DFT results

According to rev-vdW-DF2//r2SCAN+rVV10, the reaction N-H* + Hf(MeCp)2Me(OMe) → N-Hf(MeCp)2Me* + MeOH (Hf(MeCp)2Me(OMe) = methoxo(methyl)bis(methylcyclopentadienyl)hafnium) at a full inhibitor layer of acetic acid (bound by AcOH + NH2* → C2H3O2* + NH3; 4.3 per nm²) on amorphous Si3N4 with 4.3 NH2 and 4.3 NH per nm² (1.16 nm² cell) (remark: not checked against measurements; a spectator ligand has slipped on or left its metal; its edge-sharing tetrahedra may be unusually reactive; one patch of a glass that a learned potential made; the slab has a lower form) has a transition-state energy relative to the separated reactants of 1.77 eV, a ΔE‡ (from the adsorbed state) of 2.51 eV, a shift of the transition-state energy by the inhibitor, inhibited less uninhibited surface, each at its best site of 1.70 eV, a final-state energy with products adsorbed, relative to reactants at infinite separation of 1.41 eV and a reaction energy between isolated reactants and isolated products of 2.12 eV.

At the r2SCAN+rVV10 level, the reaction MoO2Cl2 → MoO2Cl* + Cl* at a full inhibitor layer of butanal (bound by butanal → C4H7O* + ½ H2; 4.0 per nm²) on bare tungsten(110) (1.48 nm² cell) (remark: not checked against measurements) shows a transition-state energy relative to the separated reactants of -0.66 eV, a ΔE‡ (from the adsorbed state) of 0.96 eV and a final-state energy with products adsorbed, relative to reactants at infinite separation of -1.39 eV.